First-principles data

| Crystal | Space group | Method | EFG V_zz (La) [×10²¹ V/m²] | Electric field gradient asymmetry η at the lanthanum nucleus | Magnitude of the La quadrupole coupling constant [MHz] | Highest La NQR frequency [MHz] | EFG V_zz (Ru) [×10²¹ V/m²] | Electric field gradient asymmetry η at the ruthenium nucleus |
|---|---|---|---|---|---|---|---|---|
| LaRuPN | P4/nmm, #129 | r2SCAN meta-GGA | -15.1 | 0.00 | 75.4 | 16.2 | 3.53 | 0.00 |